1. orthorhombic RbCdHfF₇ (space group Cmcm): r²SCAN distance to the next valence band 0.00 eV
2. tetragonal CsTlIn₂Br₈ (space group I-4): r2SCAN+rVV10 distance to the next valence band 0.00 eV
3. triclinic C₁₁H₆Cl₂FN (space group P-1): r2SCAN+rVV10 distance to the next valence band 0.03 eV
4. monoclinic calcium metaborate (space group Cc): r²SCAN distance to the next valence band 0.24 eV
5. alpha-LiUO2(PO4) (space group P-1): r²SCAN distance to the next valence band 0.02 eV
6. NaCuGa2Se4 (space group I-4): r²SCAN distance to the next valence band 0.12 eV
7. Zr2N2Se (space group P-3m1): r²SCAN distance to the next valence band 0.25 eV
8. K2ZnGeO4 (space group Pca21): r²SCAN distance to the next valence band 0.00 eV
9. rhombohedral KPaN₂ (space group R-3m): r²SCAN distance to the next valence band 0.10 eV
10. triclinic TlRe₃Se₄Cl₂ (space group P-1): r2SCAN+rVV10 distance to the next valence band 0.00 eV
11. monoclinic CdGa₂SiO₆ (space group C2/c): r²SCAN distance to the next valence band 0.00 eV
12. orthorhombic LiBC₄O₈ (space group Pnma): r²SCAN distance to the next valence band 0.00 eV
13. orthorhombic Ba₄MgGe₂N₆ (space group Fddd): r²SCAN distance to the next valence band 0.00 eV
14. monoclinic Na₃TmY₂S₆ (space group C2/m): r²SCAN distance to the next valence band 0.00 eV
15. cubic MgZrIrIn (space group F-43m): r²SCAN distance to the next valence band 0.00 eV
16. cubic NaLiMgSi (space group F-43m): r²SCAN distance to the next valence band 0.00 eV
17. cubic K2TeCl6 (space group Fm-3m): r2SCAN+rVV10 distance to the next valence band 1.02 eV
18. triclinic ErCuW₂O₈ (space group P-1): r²SCAN distance to the next valence band 0.60 eV
19. cubic K₂LaReO₆ (space group Fm-3m): r²SCAN distance to the next valence band 0.00 eV
20. monoclinic C₇H₄S₃ (space group C2/c): r2SCAN+rVV10 distance to the next valence band 0.00 eV
21. rhombohedral Sr₃Ga₂(SeO₃)₆ (space group R-3c): r²SCAN distance to the next valence band 0.00 eV
22. Ba3AsP2 (space group P-62m): r2SCAN+rVV10 distance to the next valence band 0.00 eV
23. orthorhombic RbKAs₂P (space group Fmmm): r2SCAN+rVV10 distance to the next valence band 0.56 eV
24. orthorhombic KBe₂B₂O₄(BO₃) (space group Pmn2₁): r²SCAN distance to the next valence band 0.00 eV